Simulation summary

* ordered CuInTe1.5S0.5 (No. 5), uniaxial strain ∥ [001]: +2.4%, transverse dimensions constant: r2SCAN meta-GGA strain energy E_s 3.345 meV per atom, σ (uniaxial, tension positive) 1.708 GPa
* V2PdAuS4 (No. 149): HSE06 hybrid DFT D(E) averaged from about 0.4 eV below to about 0.4 eV above E_F 0.281 states/eV per atom
* La2Mo2C3 (C2/m): r2SCAN meta-GGA minimum first-shell distance around La 2.585 Å, maximum distance from La to its first-shell neighbors 2.762 Å
* SrIn (P63/mmc): DFT (PBEsol) calculated electronic band gap 0.0 eV
* Ti3In2 (No. 166): r2SCAN meta-GGA magnetic moment 0.3 μ_B/atom
* Ti3Ru4Zn (No. 166): r2SCAN meta-GGA E_form -0.7 eV atom⁻¹
* NaUO3 (No. 221): DFT (PBEsol) E_form -2.8 eV atom⁻¹; vs experimental value: NaUO3 (phase not stated): formation enthalpy = -1494.9 kJ/mol (298.15 K, weighted average, selected value, solution calorimetry)
* ordered Ba2.5Sr0.5LaIn4 (No. 139): HSE06 hybrid DFT D(E) averaged from about 0.4 eV below to about 0.4 eV above E_F 0.537 states/eV per atom
* ordered GeS0.4Se0.4Te0.2 (No. 160): DFT (PBEsol) (remark: doubtful: it relaxed to a cell whose proportions differ from the given one's by over 8%) average electron effective mass 0.13 m₀
* Ti3Rh5Al4 (No. 25): BEEF-vdW (remark: doubtful: it includes the strain energy of another functional's geometry) E_form -0.7 eV atom⁻¹
* CuIrSnSe4 (No. 74): HSE06 hybrid DFT calculated direct band gap 0.946 eV
* beta-InSe, under biaxial strain of +2% in the (0001) plane: rev-vdW-DF2 V/N 31 A^3/atom
* ordered Sn1.25Si0.75Pb (No. 156), constrained to the Sn5Ge4Si3 lattice: DFT (PBEsol) D(E) averaged from about 0.4 eV below to about 0.4 eV above E_F 0.202 states/eV per atom
* V2C (P-3m1): TPSS (remark: doubtful) Fermi velocity averaged over the Fermi surface 2.051 10⁵ m/s
* SiSSe (No. 14), uniaxial strain ε = +2% along [001]: rev-vdW-DF2 (remark: doubtful: two programs disagree under rev-vdW-DF2) average electron effective mass 0.65 m₀
* Sc2YS (No. 166): r2SCAN meta-GGA Θ_D (elastic) 313.7 K